BaCaSc4O8 (F-43m, No. 216) by DFT-PBEsol → calculated VBM–CBM gap 3.4 eV
Bi2AsSeCl (I-4m2, No. 119), at 0.5 GPa by DFT-PBEsol → calculated VBM–CBM gap 0.0 eV
In2Ga2AsSb3 (P4mm, No. 99) by DFT-HSE06 → calculated VBM–CBM gap 0.0 eV
Ba3ZnP2O (P4/mmm, No. 123) by evGW@r²SCAN → calculated VBM–CBM gap 1.7 eV